Calculated properties

Formula	Symmetry	System	Functional	Remark	Result
α-quartz silica	P3$_{2}$21	N–Cu complex (N$_{\mathrm{O}}$–Cu$_{\mathrm{i}}$), charge state 0	r²SCAN	such values missed their lab check; the frozen core may make Si's shifts 10 to 20% too large	Si 2p binding-energy shift from the defect-free crystal in the initial-state approximation (average of 2 atoms 2.1 Å from the defect center) -0.77 eV; initial-state Si 2p core-level binding-energy shift relative to the perfect crystal (single atom 3.6 Å from the defect center, lower value of the 2 inequivalent sites at that distance) 0.51 eV; Si 2p BE shift vs. defect-free bulk in the initial-state approximation (single atom 3.6 Å from the defect centre, higher-valued of 2 environments at this distance) 0.58 eV
4H-silicon carbide	P6$_{3}$mc	N interstitial, 4H phase, in the -1 charge state	r²SCAN	such values missed their lab check; the frozen core may make Si's shifts 10 to 20% too large	Si 2p binding energy shift relative to defect-free bulk in the initial-state approximation (single atom 1.6 Å from the defect centre) -1.05 eV; Si 2p binding energy shift relative to defect-free bulk in the initial-state approximation (single atom 1.9 Å from the defect centre) -0.36 eV; Si 2p binding energy shift relative to defect-free bulk in the initial-state approximation (single atom 2.2 Å from the defect centre) -0.58 eV; Si 2p binding energy shift relative to defect-free bulk in the initial-state approximation (single atom 2.3 Å from the defect centre) -0.64 eV; Si 2p binding energy shift relative to defect-free bulk in the initial-state approximation (single atom 2.9 Å from the defect centre) -0.50 eV; Si 2p binding energy shift relative to defect-free bulk in the initial-state approximation (single atom 3.2 Å from the defect centre) -0.23 eV
diamond cubic Si	Fd-3m	Bi on Si's site next to Sb on Si's site, charge 0	r²SCAN	such values missed their lab check; one k-point can split like atoms by about 0.3 eV; the frozen core may make Si's shifts 10 to 20% too large	Si 2p binding-energy shift from the defect-free crystal in the initial-state approximation (average of 3 atoms 2.8 Å from the defect center) 0.22 eV; Si 2p binding-energy shift from the defect-free crystal in the initial-state approximation (average of 3 atoms 3.7 Å from the defect center) 0.06 eV; Si 2p binding-energy shift from the defect-free crystal in the initial-state approximation (average of 2 atoms 3.9 Å from the defect center) 0.11 eV; Si 2p binding-energy shift from the defect-free crystal in the initial-state approximation (average of 3 atoms 4.3 Å from the defect center) 0.03 eV; Si 2p binding-energy shift from the defect-free crystal in the initial-state approximation (average of 2 atoms 4.4 Å from the defect center) 0.04 eV; Si 2p binding-energy shift from the defect-free crystal in the initial-state approximation (average of 3 atoms 4.8 Å from the defect center) 0.05 eV
β-silicon nitride	P6$_{3}$/m	Al on the Si site, charge state -1	r²SCAN	such values missed their lab check; the frozen core may make Si's shifts 10 to 20% too large	Si 2p binding-energy shift from the defect-free crystal in the initial-state approximation (average of 2 atoms 2.9 Å from the defect center) -0.74 eV; Si 2p binding-energy shift from the defect-free crystal in the initial-state approximation (average of 4 atoms 3.0 Å from the defect center) -0.71 eV; Si 2p binding-energy shift from the defect-free crystal in the initial-state approximation (average of 2 atoms 3.1 Å from the defect center) -0.71 eV